At the DFT (r2SCAN) level, LiGaSi [F$\bar{4}$3m, cubic] shows a mean Bader basin volume (Li) of 3.4 Å³, a mean Bader basin volume (Ga) of 20.7 Å³ and a mean Bader basin volume (Si) of 25.4 Å³. According to DFT (r2SCAN), Sc$_{4}$Ti$_{2}$Si$_{3}$N$_{3}$ [C2/c, monoclinic] has a mean Bader basin volume (Sc) of 10.2 Å³, a mean Bader basin volume (Ti) of 9.4 Å³, a mean Bader basin volume (Si) of 23.3 Å³ and a mean Bader basin volume (N) of 13.2 Å³. According to DFT (r2SCAN), Li3LaCe2S6 [C2/m] has a mean Bader basin volume (Li) of 4.2 Å³, a mean Bader basin volume (La) of 20.8 Å³, a mean Bader basin volume (Ce) of 20.0 Å³ and a mean Bader basin volume (S) of 33.4 Å³. According to DFT (r2SCAN), Ca$_{4}$PtBi [C2/c, monoclinic] has a mean Bader basin volume (Ca) of 19.2 Å³, a mean Bader basin volume (Pt) of 50.1 Å³ and a mean Bader basin volume (Bi) of 64.2 Å³. At the DFT (r2SCAN) level, Na$_{4}$ScSbO$_{6}$ [C2, monoclinic] shows a mean Bader basin volume (Na) of 7.9 Å³, a mean Bader basin volume (Sc) of 8.5 Å³, a mean Bader basin volume (Sb) of 9.3 Å³ and a mean Bader basin volume (O) of 15.5 Å³. According to DFT (r2SCAN), CaSc$_{5}$Ag$_{6}$ [Immm, orthorhombic] has a mean Bader basin volume (Ca) of 13.6 Å³, a mean Bader basin volume (Sc) of 12.4 Å³ and a mean Bader basin volume (Ag) of 28.6 Å³. According to r2SCAN+rVV10, Sr$_{3}$La$_{3}$YTe$_{8}$ [R$\bar{3}$m, rhombohedral] has a mean Bader basin volume (Sr) of 20.3 Å³, a mean Bader basin volume (La) of 24.4 Å³, a mean Bader basin volume (Y) of 17.1 Å³ and a mean Bader basin volume (Te) of 49.5 Å³. According to r2SCAN+rVV10, LaSbOSe2 [P4/nmm] has a mean Bader basin volume (La) of 19.6 Å³, a mean Bader basin volume (Sb) of 23.6 Å³, a mean Bader basin volume (O) of 12.9 Å³ and a mean Bader basin volume (Se) of 31.8 Å³. At the r2SCAN+U level, Np2O5 [P2/c] shows a mean Bader basin volume (Np) of 15.9 Å³ and a mean Bader basin volume (O) of 16.4 Å³. According to DFT (r2SCAN), DyNiP [P6$_{3}$/mmc, hexagonal] has a mean Bader basin volume (Dy) of 15.4 Å³, a mean Bader basin volume (Ni) of 14.7 Å³ and a mean Bader basin volume (P) of 20.0 Å³. At the DFT (r2SCAN) level, Rh$_{7}$PtGa$_{4}$ [P$\bar{1}$, triclinic] shows a mean Bader basin volume (Rh) of 15.3 Å³, a mean Bader basin volume (Pt) of 16.6 Å³ and a mean Bader basin volume (Ga) of 11.1 Å³. According to r2SCAN+rVV10, C$_{15}$H$_{15}$BrO$_{3}$ [P2$_{1}$, monoclinic] has a mean Bader basin volume (C) of 9.6 Å³, a mean Bader basin volume (H) of 6.6 Å³, a mean Bader basin volume (O) of 15.4 Å³ and a mean Bader basin volume (Br) of 33.0 Å³.